r2SCAN ΔSCF predicts that the point defect Nb_Mg in MgO (magnesium oxide) [Fm-3m] (charge +3, atom: O with 1 Nb at 1.99 Å and 5 Mg at 2.18 to 2.29 Å, 2.0 Å from the defect) (remark: such values missed their lab check) has a core-level O 1s binding-energy shift (relative to the perfect crystal) of 2.26 eV, an initial-state part of the O 1s shift (relative to the perfect crystal) of 2.83 eV and a final-state (screening) part of the O 1s shift (relative to the perfect crystal) of -0.57 eV.

r2SCAN ΔSCF gives an O atom (bonded to 3 Zr at 2.02 to 2.12 Å; 3.5 Å from the defect's centre; 4.2 Å into the monoclinic ZrO2(010) from the electrode's outer plane) at interstitial F (2.1 Å into the monoclinic ZrO2(010) from the electrode's outer plane) in a stack of monoclinic ZrO2(010) between TiN(001) electrodes with 5.5 more O per nm² (remark: atoms' shifts narrowly missed their lab check; one small model of the interface; includes a wider rearrangement of the stack; the shift's zero is unsure by a few tenths of an eV) a core-level O 1s binding-energy shift (relative to the mean line 3 to 5.5 Å from the metal in the monoclinic ZrO2(010) without the defect) of -0.18 eV.

HSE06 ΔSCF predicts that an O atom (bonded to 2 Si at 1.62 to 1.66 Å with an angle of 136°; 3.6 Å from the defect's centre; 0.5 Å into the amorphous SiO2 from the interface) at a Si dangling bond (backed by three Si, a centre of the Pb family) (charge 0; spin moment 1 μB; 1.1 Å into the Si from the interface) in a stack of SiO2/Si(111) interface (remark: atoms' shifts narrowly missed their lab check; one small model of the interface; the mean of any spin-split line) has a core-level O 1s binding-energy shift (relative to the same atom without the defect) of -0.02 eV.

PBEsol ΔSCF on HSE06 geometries predicts that an O atom (bonded to 1 Si at 1.67 Å and 1 Al at 1.77 Å with an angle of 127°; 2.3 Å from the defect's centre; 0.9 Å into the amorphous Al2O3 from the interface at the Si face (0001) of 4H-SiC) at an O vacancy (charge +2; 2.9 Å into the amorphous Al2O3 from the interface at the Si face (0001) of 4H-SiC) in a stack of Al2O3/4H-SiC(0001) interface (remark: atoms' shifts narrowly missed their lab check; one small model of the interface; includes a wider rearrangement of the stack; atoms move off their sites) has a core-level O 1s binding-energy shift (relative to the same atom without the defect) of -0.34 eV, an initial-state part of the O 1s shift (relative to the same atom without the defect) of -0.17 eV and a final-state (screening) part of the O 1s shift (relative to the same atom without the defect) of -0.17 eV.

LAK ΔSCF on r2SCAN geometries gives an O atom (neighbours Ga at 1.86 Å (which has 4 O), Ga at 1.87 Å (5 O), Ga at 2.09 Å (5 O)) in amorphous In-Ga oxide (In:Ga = 1:5) (defect-free, quenched sample 3) (remark: not checked against measurements; a learned potential made the glass) a core-level O 1s binding-energy shift (relative to its element's mean in the defect-free film) of -0.10 eV.

PBEsol ΔSCF on HSE06 geometries predicts that an O atom (bonded to 3 Al at 1.72 to 1.93 Å; 4.1 Å from the defect's centre; 3.3 Å into the amorphous Al2O3 from the interface) at an O vacancy (charge 0; 2.8 Å into the amorphous Al2O3 from the interface) in a stack of Al2O3/As-terminated In0.5Ga0.5As(001) (remark: atoms' shifts narrowly missed their lab check; one small model of the interface; the alloy is an ordered stand-in) has a core-level O 1s binding-energy shift (relative to the same atom without the defect) of -0.25 eV, an initial-state part of the O 1s shift (relative to the same atom without the defect) of -0.45 eV and a final-state (screening) part of the O 1s shift (relative to the same atom without the defect) of 0.20 eV.

r2SCAN ΔSCF gives an O atom (of a hydroxyl; neighbours Ga at 1.87 Å (which has 4 O), In at 2.17 Å (5 O); H at 0.996 Å; 1.0 Å from the defect) at an O vacancy holding two H (charge +2; as one H on metal and a hydroxyl; the missing O was bonded to 1 Ga and 3 Zn; nearest metals Zn at 1.9 Å, Zn at 2.0 Å, Zn at 2.3 Å, Ga at 3.1 Å and Zn at 3.4 Å) in amorphous In-Ga-Zn oxide (In:Ga:Zn = 2:1:3) (remark: a learned potential made the glass; without the cell's charged background, about 0.2 eV higher per unit of positive charge) a core-level O 1s binding-energy shift (relative to its element's mean in the defect-free film) of 1.75 eV.

LAK ΔSCF on r2SCAN geometries predicts that the O atom (of those within 4 Å) whose 1s level changes most at an O vacancy holding two H (charge 0) in a-InGaZnO (In:Ga:Zn = 4:2:3) (remark: not checked against measurements; a learned potential made the glass) has a core-level O 1s binding-energy shift (relative to its element's mean in the defect-free film, mean over 6 sites) of -0.46 eV, a core-level O 1s binding-energy shift (relative to its element's mean in the defect-free film, lowest of 6 sites) of -0.73 eV, a core-level O 1s binding-energy shift (relative to its element's mean in the defect-free film, highest of 6 sites) of 0.06 eV and a scatter (1σ) of the core-level O 1s binding-energy shift (over 6 sites) of 0.31 eV.